Simulation summary

TaN(10-10) [P-6m2]/SrTiO3(100) [Pm-3m] stack by r2SCAN+rVV10 (remark: this method failed a lab check: work of separation) → interface separation energy 0.91 J m⁻²
Dy2O3(110) [Ia-3] deposited on CdSe(110) [F-43m] by r2SCAN+rVV10 with HSE06 band edges (remark: 4f levels left out) → Ev(Dy2O3) - Ev(CdSe) -1.11 eV, Ec(Dy2O3) - Ec(CdSe) 2.99 eV